Calculated properties

With r²SCAN+rVV10, we obtain for Sr3ZnBi in C2/m a mean Bader basin volume (Sr) of 28.4 Å³, a mean Bader basin volume (Zn) of 41.9 Å³ and a mean Bader basin volume (Bi) of 61.1 Å³.